Calculated properties

When CaAg4Si2 in Cmmm is calculated with DFT-r2SCAN, the real part of the dielectric function at 633 nm is -5.5 and the imaginary part of the dielectric constant at a wavelength of 633 nm is 11.
We ran DFT-r2SCAN on CuZr6N4 in Cmcm and found that its real part of the dielectric function at 633 nm is -4.3 and its imaginary part of the dielectric constant at a wavelength of 633 nm is 18.
We ran DFT-r2SCAN on Zr2Ta3Fe in P6_3/mmc and found that its real part of the dielectric function at 633 nm is -3.6 and its imaginary part of the dielectric constant at a wavelength of 633 nm is 27.
We ran DFT-r2SCAN on Sc5Mg2Pt2In in P4/mbm and found that its real part of the dielectric function at 633 nm is 0.32 and its imaginary part of the dielectric constant at a wavelength of 633 nm is 15.
We ran DFT-r2SCAN on CaYSi4 in Immm and found that its real part of the dielectric function at 633 nm is -14 and its imaginary part of the dielectric constant at a wavelength of 633 nm is 14.
We ran DFT-r2SCAN on Zr2Mn3Ni in R-3m and found that its real part of the dielectric function at 633 nm is 0.54 and its imaginary part of the dielectric constant at a wavelength of 633 nm is 22.
We ran DFT-r2SCAN on Y3Ru2Rh in Cmmm and found that its real part of the dielectric function at 633 nm is -2.0 and its imaginary part of the dielectric constant at a wavelength of 633 nm is 12.
We ran DFT-r2SCAN on K3Na2AlF9 in P-3m1 and found that its real part of the dielectric function at 633 nm is 1.4 and its imaginary part of the dielectric constant at a wavelength of 633 nm is 0.02.
When RhAs3 in Im-3 is calculated with DFT-r2SCAN, the real part of the dielectric function at 633 nm is 28 and the imaginary part of the dielectric constant at a wavelength of 633 nm is 12.
We ran DFT-r2SCAN on Hf8C2N3 in C2/m and found that its real part of the dielectric function at 633 nm is 1.5 and its imaginary part of the dielectric constant at a wavelength of 633 nm is 15.
When ZrNiAl2 in R-3m is calculated with DFT-r2SCAN, the real part of the dielectric function at 633 nm is 4.3 and the imaginary part of the dielectric constant at a wavelength of 633 nm is 18.
We ran DFT-r2SCAN on La8Ir3PtAu4 in R-3m and found that its real part of the dielectric function at 633 nm is -14 and its imaginary part of the dielectric constant at a wavelength of 633 nm is 16.
We ran DFT-r2SCAN on YInSn2 in I4/mmm and found that its real part of the dielectric function at 633 nm is -16 and its imaginary part of the dielectric constant at a wavelength of 633 nm is 42.
We ran DFT-r2SCAN on SmAuAl in Pnma and found that its real part of the dielectric function at 633 nm is -3.9 and its imaginary part of the dielectric constant at a wavelength of 633 nm is 17.
We ran DFT-r2SCAN on ordered Sr1.5Ca1.5Zn2 in Amm2 and found that its real part of the dielectric function at 633 nm is -11 and its imaginary part of the dielectric constant at a wavelength of 633 nm is 7.1.
We ran DFT-r2SCAN on Fe2RhAu in I4/mmm and found that its real part of the dielectric function at 633 nm is -7.3 and its imaginary part of the dielectric constant at a wavelength of 633 nm is 29.
We ran DFT-r2SCAN on La8InGa2 in Immm and found that its real part of the dielectric function at 633 nm is -10 and its imaginary part of the dielectric constant at a wavelength of 633 nm is 24.
We ran DFT-r2SCAN on Ga2Al3 in R-3m and found that its real part of the dielectric function at 633 nm is -62 and its imaginary part of the dielectric constant at a wavelength of 633 nm is 23.
We ran DFT-r2SCAN on YGa2 in P6/mmm and found that its real part of the dielectric function at 633 nm is 6.7 and its imaginary part of the dielectric constant at a wavelength of 633 nm is 14.
When YAgAuSi2 in I-4m2 is calculated with DFT-r2SCAN, the real part of the dielectric function at 633 nm is 1.8 and the imaginary part of the dielectric constant at a wavelength of 633 nm is 14.
We ran DFT-r2SCAN on MgPd6As in P4/mmm and found that its real part of the dielectric function at 633 nm is -4.4 and its imaginary part of the dielectric constant at a wavelength of 633 nm is 32.
We ran DFT-r2SCAN on Ca4PdGa3 in Pmm2 and found that its real part of the dielectric function at 633 nm is -6.1 and its imaginary part of the dielectric constant at a wavelength of 633 nm is 14.
When MoNi6Sb in Pmm2 is calculated with DFT-r2SCAN, the real part of the dielectric function at 633 nm is -3.5 and the imaginary part of the dielectric constant at a wavelength of 633 nm is 36.
We ran DFT-r2SCAN on Pd8SbSe2 in C2/m and found that its real part of the dielectric function at 633 nm is -6.2 and its imaginary part of the dielectric constant at a wavelength of 633 nm is 16.